{"formula": "V5Ge", "sg": "Cmmm", "xc": "DFT (PBEsol)", "formation energy [eV/atom]": -0.21}
{"formula": "Hg2Cd2Se3Te", "sg": "No. 6", "case": "(100)-plane biaxial strain: -1.5%", "xc": "LAK", "remark": "doubtful: so small a gap may close between the k-points", "calculated band gap [eV]": 0.03}
{"formula": "hafnium molybdenum germanide (HfMoGe)", "sg": "No. 62", "case": "uniaxially strained by +1.5% along [010]", "xc": "SevenNet-l3i5 (machine-learned potential)", "lowest optical phonon at the zone centre (negative if imaginary) [cm⁻¹]": 69.49}
{"formula": "CsPbCO3F", "sg": "P-6m2", "case": "+1% biaxial strain in the (0001) plane", "xc": "PBEsol+SOC", "energy relative to the unstrained cell [meV/atom]": 1.040, "mean in-plane stress, positive in tension [GPa]": 0.928}